With r2SCAN+rVV10, we obtain for the reaction Mg-O-H* + ZnEt2 → Mg-O-ZnEt* + C2H6 (next cycle's ligand exchange; following O-H* + MgCp2 → O-Mg(C5H5)* + CpH and then O-Mg(C5H5)* + H2O → O-Mg(OH)* + CpH; the grafted Mg is bonded to two O and one OH of the surface) on α-cristobalite SiO2(101) with 4.9 single silanols per nm² (1.63 nm² cell) (remark: not checked against measurements; includes a rearrangement of the surface; other bonds change too; the starting surface has a lower form) an adsorption energy before reaction (negative if bound) of -1.11 eV.